DFT results

At the rev-vdW-DF2 level, the band of the O-H stretch of hydrogen-bonded OH bonded to Si (the lower in wavenumber of 2 such; one mode per cell) at the reacting site after the step O-H* + Hf(MeCp)2Me(OMe) → O-Hf(MeCp)2(OMe)* + CH4 on (101)-oriented alpha-cristobalite SiO2 with 4.9 Q3 Si-OH surface sites per nm² (cell area 1.6 nm²) (remark: such values missed their lab check in r2SCAN+rVV10; the product may have lower forms) shows a harm. freq. of 3308 1/cm. According to r2SCAN, a pair made of a H interstitial and interstitial O in bixbyite indium oxide (Ia-3) (charge -1, C3 symmetry, local vibrational mode: the 3rd highest of 5, 2-fold degenerate) (remark: its lab check passed, but had no case like this) has a harm. freq. of 720 1/cm and an ω_harm (¹⁶O→¹⁸O at defect O) of 715 1/cm.